First-principles data

RbCuCl$_{3}$ (100) [I4/mmm], 10.2 Å film
functional: LDA
calculated band gap: 0.00 eV

Mg6PtAg2 [P-3m1], (10-11) surface, 3.7 Å film
functional: WC
calculated band gap: 0.00 eV

FeBiO$_{4}$ (110) [I4$_{1}$md], 9.7 Å film
functional: HSE06
calculated band gap: 0.84 eV

Cd$_{2}$Mn$_{3}$O$_{8}$ [C2/m]
functional: HISS
remark: not the ground state
calculated band gap: 3.89 eV

GaSF [R3m], 2D sheet, 3 layers
functional: HISS
calculated band gap: 0.00 eV

Ta$_{3}$Nb$_{4}$ (110) [I4/mmm], 11.6 Å film
functional: HSE12s
calculated band gap: 0.00 eV

Cu4Al2InBS8 [C2]
functional: rMS-RPBEl
calculated band gap: 1.65 eV

HgZn2SSe2 [Imm2], (010) surface, 4.0 Å film
functional: HSE06
calculated band gap: 2.46 eV